Computed values

According to r2SCAN on HSE06 geometries, fluorine at the carbon position neighboring boron at the silicon position in 4H-SiC [P6_3mc] (4H polytype, charge +1, spin 1/2, on the hexagonal site of Si and the quasi-cubic site of C, about C1 symmetry, nucleus: Si with 4 C at 1.88 to 1.89 Å, 2.9 Å from the atom with the most spin) (remark: this charge is never the stable one; rough, as it's sensitive to the k-mesh; the isotropic part lacks core polarization) has a ²⁹Si isotropic hyperfine coupling constant of -51.7 MHz and an axial spin-dipolar term b of the ²⁹Si A-tensor (A∥ = a_iso + 2b) of -2.32 MHz.

According to r2SCAN on HSE06 geometries, Zn on Si's site next to interstitial Ni in diamond cubic Si [Fd-3m] (charge -1, spin 1/2, about Cs symmetry, nucleus: Si with 4 Si at 2.33 to 2.45 Å and 1 Ni at 2.34 Å, 2.34 Å from the atom with the most spin, mean of 2 alike) (remark: the isotropic part lacks core polarization) has a ²⁹Si isotropic hyperfine coupling constant of 19.1 MHz and an axial spin-dipolar term b of the ²⁹Si A-tensor (A∥ = a_iso + 2b) of 1.15 MHz.

At the r2SCAN on HSE06 geometries level, iron at the silicon position in zinc-blende SiGe (an ordered alloy, charge 0, spin 2, about C3v symmetry, nucleus: Si with 4 Ge at 2.38 to 2.41 Å, 3.96 Å from the atom with the most spin, mean of 6 alike) (remark: a mean over unlike nuclei or directions; the isotropic part lacks core polarization) shows a ²⁹Si isotropic hyperfine coupling constant of -6.35 MHz and an axial spin-dipolar term b of the ²⁹Si A-tensor (A∥ = a_iso + 2b) of -1.06 MHz.

At the PBEsol on HSE06 geometries level, silicon on the nitrogen site neighboring hafnium at the silicon position in beta-Si3N4 (charge 0, spin 1/2, on the N site with 3 Si at a mean 1.74 Å, about C1 symmetry, nucleus: Si with 1 N at 2.03 Å and 2 Si at 2.34 to 2.35 Å, part of the defect and with the most spin) (remark: the isotropic part lacks core polarization) shows a ²⁹Si isotropic hyperfine coupling constant of -125 MHz and an axial spin-dipolar term b of the ²⁹Si A-tensor (A∥ = a_iso + 2b) of -51.3 MHz.

At the PBEsol on HSE06 geometries level, silicon at the lanthanum position neighboring nitrogen at the oxygen position in hexagonal La2O3 (charge +1, spin 1/2, on the O site with 6 La at a mean 2.73 Å, about Cs symmetry, nucleus: Si with 4 O at 1.65 to 1.68 Å, part of the defect, 3.62 Å from the atom with the most spin) (remark: this charge is never the stable one; the isotropic part lacks core polarization) shows a ²⁹Si isotropic hyperfine coupling constant of 1.04 MHz and an axial spin-dipolar term b of the ²⁹Si A-tensor (A∥ = a_iso + 2b) of -0.37 MHz.

According to r2SCAN on HSE06 geometries, zirconium at the silicon position neighboring tin at the silicon position in alpha-quartz SiO2 (charge +1, spin 1/2, about C1 symmetry, nucleus: Si with 4 O at 1.59 to 1.63 Å, 3.71 Å from the atom with the most spin) (remark: the isotropic part lacks core polarization) has a ²⁹Si isotropic hyperfine coupling constant of 2.65 MHz and an axial spin-dipolar term b of the ²⁹Si A-tensor (A∥ = a_iso + 2b) of -0.37 MHz.

According to PBEsol on HSE06 geometries, aluminum at the silicon position neighboring aluminum at the silicon position in sinoite (Si2N2O) (charge 0, spin 1, about C1 symmetry, nucleus: Si with 1 O at 1.61 Å and 3 N at 1.70 to 1.76 Å, 4.35 Å from the atom with the most spin) (remark: the isotropic part lacks core polarization) has a ²⁹Si isotropic hyperfine coupling constant of 8.37 MHz and an axial spin-dipolar term b of the ²⁹Si A-tensor (A∥ = a_iso + 2b) of -0.13 MHz.

At the hybrid DFT (HSE06) level, silicon at the zirconium position neighboring niobium at the zirconium position in baddeleyite (ZrO2) (charge 0, spin 1/2, about C1 symmetry, nucleus: Si with 4 O at 1.64 to 1.72 Å, part of the defect, 3.8 Å from the atom with the most spin) (remark: the isotropic part lacks core polarization) shows a ²⁹Si isotropic hyperfine coupling constant of -3.32 MHz and an axial spin-dipolar term b of the ²⁹Si A-tensor (A∥ = a_iso + 2b) of -0.40 MHz.

At the DD-PBE0 on HSE06 geometries level, Ga on As's site next to Si on As's site in zinc-blende GaAs [F-43m] (charge +1, spin 1, about Cs symmetry, nucleus: Si with 4 Ga at 2.36 to 2.45 Å, part of the defect, 4.05 Å from the atom with the most spin) (remark: the ground state is unsure; the isotropic part lacks core polarization) shows a ²⁹Si isotropic hyperfine coupling constant of -0.21 MHz and an axial spin-dipolar term b of the ²⁹Si A-tensor (A∥ = a_iso + 2b) of 0.73 MHz.

According to r2SCAN on HSE06 geometries, manganese at the hafnium position in zircon-type HfSiO4 (charge -1, spin 2, about C2v symmetry, nucleus: Si with 4 O at 1.61 to 1.63 Å, 2.85 Å from the atom with the most spin) (remark: the isotropic part lacks core polarization) has a ²⁹Si isotropic hyperfine coupling constant of 0.42 MHz and an axial spin-dipolar term b of the ²⁹Si A-tensor (A∥ = a_iso + 2b) of -0.61 MHz.

According to PBEsol on HSE06 geometries, silicon at the aluminum position neighboring silicon at the aluminum position in α-Al2O3 [R-3c] (charge +1, spin 1/2, about C1 symmetry, nucleus: Si with 3 O at 1.70 to 1.73 Å, part of the defect and with the most spin) (remark: this charge is never the stable one; the isotropic part lacks core polarization) has a ²⁹Si isotropic hyperfine coupling constant of -2216 MHz and an axial spin-dipolar term b of the ²⁹Si A-tensor (A∥ = a_iso + 2b) of -40.6 MHz.